First-principles data

formula & case & functional & remark & result \\
\hline
dissociation of adsorbed SiCl₃ into adsorbed SiCl₂ and Cl on Rh(211) & - & optB88-vdW//rev-vdW-DF2 & not checked against measurements & reaction energy (each species adsorbed separately) -1.04 eV \\
the reaction CH2C(C)O* → CHC(C)O* + H* on Mo(110) & - & optB88-vdW//rev-vdW-DF2 & not checked against measurements & reaction energy (each species adsorbed separately) 0.20 eV \\
dissociation of adsorbed CH₂CHCCH₂ into adsorbed CH₂CCHCH and H on Ru(101̄5) & - & r2SCAN+rVV10//rev-vdW-DF2 & not checked against measurements & reaction energy (each species adsorbed separately) -0.41 eV \\
CHNH(ads) → CH(ads) + NH(ads) on Ni(111) & - & r2SCAN+rVV10//rev-vdW-DF2 & not checked against measurements & reaction energy (each species adsorbed separately) -0.35 eV \\
the reaction H2* → 2 H* on Si-terminated HfSi(210) (axes b < c < a) & - & RPBE//rev-vdW-DF2 & not checked against measurements & reaction energy (each species adsorbed separately) 0.03 eV \\
SiClI₂(a) → SiI₂(a) + Cl(a) on NiSi(111)-Ni/Si & - & rev-vdW-DF2 & not checked against measurements; the surface itself rearranges; a bond is so stretched that an adsorbate may be little more than its pieces & reaction energy (each species adsorbed separately) -0.70 eV \\
the reaction CHCH(O)CHC* + O* → CCHCH(C)O* + OH* on Ir(111) & - & optB88-vdW//rev-vdW-DF2 & not checked against measurements & reaction energy (each species adsorbed separately) 0.34 eV \\
CH₂NH₂* -> CHNH₂* + H* on RhSi(011) with the MnP structure, Si-terminated, in the b < a < c setting & - & optB88-vdW//rev-vdW-DF2 & not checked against measurements & reaction energy (each species adsorbed separately) 0.38 eV \\
dissociation of adsorbed CO₂ into adsorbed CO and O on W(110) & - & RPBE//rev-vdW-DF2 & not checked against measurements & reaction energy (each species adsorbed separately) -1.56 eV \\
amorphous HfO₂ surface with an OH density of 6.7 nm⁻² & reaction O-[C3H9Si]* + HfCp(NMe2)3 → O-Hf(C5H5)(NMe2)2* + [C3H9Si]NMe2 (HfCp(NMe2)3 = (cyclopentadienyl)tris(dimethylamido)hafnium) at a full inhibitor layer of (dimethylamino)trimethylsilane (bound by SiMe3(NMe2) + H* → SiC3H9* + C2H7N; 2.5 per nm²), less one molecule per cell,, supercell area of 1.19 nm² & rev-vdW-DF2//r2SCAN+rVV10 & not checked against measurements; one patch of a glass that a learned potential made; other bonds change too & reaction energy (from the separated reactants to the adsorbed products) -0.68 eV; reaction energy (from the separated reactants to the separated products) -0.37 eV \\
Ge(001) 2×1 surface without co-adsorbates & reaction GeH2* → Ge* + H2(g) (elimination from an adsorbed fragment; the group's H leaves with one of its own H atoms) bridging the two atoms of one dimer (Ge and Ge), surface supercell of 2.56 nm² & HSE06-D3(BJ)//r2SCAN+rVV10 & not checked against measurements; the surface rearranged as it relaxed & reaction energy (to the separated products) 0.62 eV; reaction energy (to the adsorbed products, before desorption) 0.54 eV; desorption energy of the gaseous product 0.08 eV \\
methyl-terminated amorphous SiO₂ with residual OH (2.8 Si-CH₃ and 1.4 OH per nm²), a model of SiOCH & reaction [C5H9O2]* + Ru(tmm)(CO)3 → [C5H9O2]Ru(tmm)(CO)2* + CO (Ru(tmm)(CO)3 = tricarbonyl(trimethylenemethane)ruthenium) at a full inhibitor layer of pivalic acid (bound by tBuCOOH + OH* → C5H9O2* + H2O; 0.7 per nm²), supercell area of 1.45 nm² & HSE06-D3(BJ)//r2SCAN+rVV10 & not checked against measurements; one patch of a glass that a learned potential made; the slab may have a lower form & reaction energy (from the separated reactants to the adsorbed products) 1.36 eV; reaction energy (from the separated reactants to the separated products) 1.37 eV \\